DFT results

Ta<sub>2</sub>Sn<sub>3</sub>Te<sub>10</sub> (P-3m1), +3% biaxial (0001) strain at constant perpendicular cell length by HSE06+D3(BJ) -> N(E) within ~0.4 eV of E<sub>F</sub> 0.335 states/eV per atom
Pt<sub>5</sub>Se<sub>9</sub>Te (Cm), -3.6% uniaxial deformation along [001] by GAM -> N(E) within ~0.4 eV of E<sub>F</sub> 0.291 states/eV per atom
TaSn<sub>3</sub>SSe<sub>7</sub> (P3m1) by r2SCAN+D3(BJ) -> N(E) within ~0.4 eV of E<sub>F</sub> 0.207 states/eV per atom
MnO<sub>4</sub> (P2/m), magnetic moments reversed on every other (100) plane by r2SCAN+D3(BJ) -> N(E) within ~0.4 eV of E<sub>F</sub> 0.311 states/eV per atom, largest atomic spin magnetic moment 2.413 Bohr magnetons
MgCdMn<sub>4</sub>S<sub>2</sub>Se<sub>4</sub> (P1), in the unit cell of MgCdZn<sub>4</sub>S<sub>2</sub>Se<sub>4</sub> by PBEsol -> N(E) within ~0.4 eV of E<sub>F</sub> 0.302 states/eV per atom, spin polarization ratio near the Fermi energy -47.69 %, largest atomic spin magnetic moment 4.190 Bohr magnetons
SnSTe (Pm), Pm order with 43% unlike pairs by rev-vdW-DF2 (remark: doubtful: a label or description may not fit the structure that was computed) -> N(E) within ~0.4 eV of E<sub>F</sub> 0.361 states/eV per atom, energy per atom referenced to the Aem2 atomic arrangement -38.76 meV/atom
intermetallic YMn₃Zn₉ (C2/m) by r2SCAN (remark: not the ground state) -> N(E) within ~0.4 eV of E<sub>F</sub> 0.487 states/eV per atom, spin polarization ratio near the Fermi energy -19.84 %, largest atomic spin magnetic moment 3.812 Bohr magnetons
SrIrIn (Pnma) by HSE06 -> N(E) within ~0.4 eV of E<sub>F</sub> 0.383 states/eV per atom
V<sub>11</sub>Co (Immm), -1.2% uniaxial deformation along [001] by HISS -> N(E) within ~0.4 eV of E<sub>F</sub> 0.899 states/eV per atom
Au8Cd3 (C2/m) by AM05 -> N(E) within ~0.4 eV of E<sub>F</sub> 0.279 states/eV per atom
TiVSn<sub>2</sub>S<sub>8</sub> (P2/m) by MS-PBEl (remark: doubtful: the cells may be in different spin or electronic states, so their differences needn't come from the stated change) -> N(E) within ~0.4 eV of E<sub>F</sub> 0.223 states/eV per atom, spin polarization ratio near the Fermi energy 53.40 %
ScTiNb<sub>2</sub>Si<sub>2</sub> (Ima2) by HSE06 -> N(E) within ~0.4 eV of E<sub>F</sub> 0.514 states/eV per atom
La<sub>3</sub>Ni<sub>2</sub>S<sub>6</sub> (I4/mmm), (001) in-plane biaxial strain of -2.4% by r2SCAN -> N(E) within ~0.4 eV of E<sub>F</sub> 0.422 states/eV per atom, ΔE vs. the undeformed cell 15.16 meV/atom, mean in-plane normal stress in the tension-positive convention -4.763 GPa
Sc3BiN2 (P63/mmc) by r2SCAN -> N(E) within ~0.4 eV of E<sub>F</sub> 0.370 states/eV per atom
NbW3S7Se (P3m1), -0.75% biaxial strain in the (0001) plane by optB88-vdW -> N(E) within ~0.4 eV of E<sub>F</sub> 0.212 states/eV per atom
La<sub>2</sub>IrO<sub>5</sub> (I4/m), +1.6% biaxial (100) strain at constant perpendicular cell length by optB88-vdW -> N(E) within ~0.4 eV of E<sub>F</sub> 0.628 states/eV per atom
La<sub>2</sub>Au<sub>3</sub>Sn<sub>6</sub> (I4mm) by N12 -> N(E) within ~0.4 eV of E<sub>F</sub> 0.464 states/eV per atom
NiSn<sub>4</sub> (P3<sub>1</sub>21) by optB86b-vdW -> N(E) within ~0.4 eV of E<sub>F</sub> 0.453 states/eV per atom
V2TiReS8 (Pm) by r2SCAN -> N(E) within ~0.4 eV of E<sub>F</sub> 0.449 states/eV per atom
Mg4La4BiSb3O2 (Amm2) by optB86b-vdW -> N(E) within ~0.4 eV of E<sub>F</sub> 0.475 states/eV per atom
Ni<sub>4</sub>V<sub>2</sub>Ge<sub>5</sub> (Ibam) by HSE12 -> N(E) within ~0.4 eV of E<sub>F</sub> 0.348 states/eV per atom
CaPdGa (P2<sub>1</sub>/c) by HSE12s -> N(E) within ~0.4 eV of E<sub>F</sub> 0.324 states/eV per atom
Ir2NiCuAl2 (P4mm) by mBEEF -> N(E) within ~0.4 eV of E<sub>F</sub> 0.522 states/eV per atom
CrPt<sub>4</sub> (P-1), (100) in-plane biaxial strain of -2.4% by MGGAC -> N(E) within ~0.4 eV of E<sub>F</sub> 1.048 states/eV per atom, largest atomic spin magnetic moment 3.138 Bohr magnetons